formula; symmetry; case; functional; remark; apparent charge-carrier density from the modulus of the mean Hall constant at 295 K [×10²² cm⁻³]; ratio of Hall mobility to mean free path (in nm) at 295 K [cm²/(V s)]
CrB4; Pnnm; DFT-r2SCAN optimised structure, c0 < a0 < b0; HSE06 + Boltzmann transport with a constant mean free path; "the same calculation in r2SCAN missed its lab check; so anisotropic that a polycrystal's value can lie far from the mean"; 0.328; 2.60
Lu2Ni2Al; Immm; r2SCAN structure, axes a < b < c; PBEsol + Boltzmann transport with a constant mean free path; "the same calculation in r2SCAN missed its lab check; so anisotropic that a polycrystal's value can lie far from the mean"; 7.42; 0.634